Cl/Si(100)-(2×1) (1 ML, one Cl per dimer atom), Zn atom (in CH3Zn; bonded to C, and to Cl of the surface) of reacted ZnMe2 (split into CH3ClZn (with Cl from the slab, with no bond to the surface) and CH3 (on Si)), coverage 0.85 per nm² by r2SCAN+rVV10 (remark: other products may be lower) → d(Zn–C) 1.90 Å, d(Zn–Cl_surf) 2.09 Å, height above the topmost non-hydrogen atom of the adsorbate-free surface 2.6 Å
NH-terminated TiN(111) (1 ML of NH on the sites of the next N layer), Zn atom (in C2H5Zn; bonded to C, and to 3 N of the surface) of the adsorbed product of the step N-H* + ZnEt2 → N-ZnEt* + C2H6, coverage 1.08 per nm² by r2SCAN+rVV10 (remark: an idealized termination; the product may have lower forms) → d(Zn–C) 1.95 Å, closest Zn–N contact distance to the surface 1.93 Å, maximum bond length r_max(Zn–N_surf) 2.27 Å, height above the topmost non-hydrogen atom of the adsorbate-free surface 1.3 Å